DFT results

Task: estimate the MACE-MPA-0 (machine-learned potential) result for Zr2ScRu3P3 (space group Amm2).
Answer: volume 15.3 Å^3/atom

Q: What does DFT-PBEsol give for neutral V_N (next to 1 Nb and 4 Ti) in TiNbCN (space group P-6m2) (36-atom cell, μ_i = μ_i(pure element))?
A: The ΔE_f is 3.36 eV.

Q: What does DFT-PBEsol give for AuCuGe2 (space group P-3m1) (remark: doubtful: it includes the strain energy of another functional's geometry)?
A: The E_f is 0.02 eV atom⁻¹.

Task: estimate the DFT-PBE result for CrMo3C2N2 (11-20) (space group P-6m2) (slab thickness = 7.1 Å) (remark: doubtful).
Answer: E_vac − E_F 4.05 eV

Q: What does DFT-r2SCAN give for Ge_Al in wurtzite AlAs (space group P63mc) (1 out of 18)?
A: The unit-cell parameter a is 4.016 Å, the c lattice constant is 6.585 Å, the average bond length at the dopant site (4 nearest neighbors) is 2.529 Å and the atomic volume change ΔΩ/Ω_0 is 0.534 %.

Task: estimate the DFT-PBEsol result for hcp Al.
Answer: unit-cell parameter a 2.817 Å, c lattice constant 4.753 Å, density ρ 2.744 g/cc, mean nearest-neighbour (NN) spacing 2.817 Å and mean nearest-neighbour (NN) distance of aluminum for a coordination number of 12 2.848 Å
In experiments on Al (fcc, Fm-3m), the density is 2.7 g/cm³.

Task: estimate the PBE0@PBE result for K2PtH4 (100) (space group I4/mmm) (slab thickness = 11.4 Å).
Answer: IP 6.32 eV

Q: What does r2SCAN+D3(BJ) give for TiSiC2 (space group Cm) (remark: doubtful: it includes the strain energy of another functional's geometry)?
A: The E_f is -0.25 eV atom⁻¹.

Q: What does DFT-r2SCAN give for a freestanding sheet of ZrMoSe2Te2 (space group Pm) (thickness 1 layer) (remark: doubtful: it includes the strain energy of another functional's geometry)?
A: The E_f is -0.71 eV atom⁻¹.

Q: What does DFT-PBE give for Zn_Au in AuIn2Sn2 (space group Aea2) (dopant: Zn, 25%)?
A: The N(E) within ~0.4 eV of E_F is 0.438 states/eV per atom.

Q: What does DFT (LDA) give for Rh2CoNiAl4 (space group P4/mmm)?
A: The net spin moment is 0.00 μB per atom.

Task: estimate the DFT-PBE result for HfPbGeSiO8 (space group P-1).
Answer: hole effective mass (harmonic mean over directions) 1.824 m_0, highest Γ-point phonon frequency of the simulation cell 779.9 cm^-1 and ΔH_mix relative to Hf2GeSiO8 (C2/m) and Pb2GeSiO8 (C2/m) 6.274 meV/atom

Q: What does PBE+D3 give for BiSbSeTe2 (010) (space group Cm) (slab thickness = 4.2 Å) (remark: doubtful: it includes the strain energy of another functional's geometry)?
A: The surface energy γ is 0.46 J/m².

Q: What does HSE06@PBE give for a neutral Se vacancy (site 5 of 5) in W3MoS3Se5 (space group P3m1) (36-atom cell)?
A: The theoretical gap between the highest occupied and lowest unoccupied levels is 0.652 eV.

Q: What does MACE-MPA-0 (machine-learned potential) give for CrNbO4 (space group I-4m2)?
A: The volume is 12.6 Å^3/atom.

Task: estimate the DFT-PBE result for neutral v_W (site 1 of 2) in VW2N3 (space group Amm2) (30-atom cell, μ_i = μ_i(pure element)).
Answer: ΔE_f -2.30 eV